Calculated properties

Task: estimate the GGA-PBE result for pyrochlore Y2Hf2O7 (Fd-3m) (-1% uniaxial strain along [110]).
Answer: density 7.452 g/cm³, mean distance to the nearest neighbour 2.122 Å, shortest distance from Y to its first shell of neighbours 2.264 Å, longest distance from Y to its first shell of neighbours 2.526 Å and mean transverse strain 0.268 %

Task: estimate the PW91 result for trigonal CdZnS2 (P3m1).
Answer: calculated band gap 1.4 eV